{"formula": "Mg2Co2Ge", "sg": "C2/m, monoclinic", "case": "silicon on the germanium site, 1 out of 6", "xc": "DFT-PBEsol", "remark": "doubtful", "total magnetic moment per cell [μB]": 0.000, "largest atomic spin magnetic moment [μB]": 0.000}
{"formula": "InGaZnO4", "sg": "Cmcm", "case": "Mg substituting for In, 1 in 4", "xc": "DFT-r2SCAN", "remark": "doubtful", "total magnetic moment per cell [μB]": 0.289, "largest atomic spin magnetic moment [μB]": 0.173}
{"formula": "pyrite-type GeN2", "sg": "Pa-3", "case": "Ag substituting for Ge, 1 in 16", "xc": "DFT-r2SCAN", "total magnetic moment per cell [μB]": 0.999, "largest atomic spin magnetic moment [μB]": 0.304}
{"formula": "W3MoSSe7", "sg": "Pm", "case": "Bi substituting for Se (site 6 of 7), 1 in 14", "xc": "r²SCAN+rVV10", "remark": "doubtful: the moment doesn't fit the electron count, so bands are partly filled on this k-mesh", "total magnetic moment per cell [μB]": 0.885, "largest atomic spin magnetic moment [μB]": 0.138}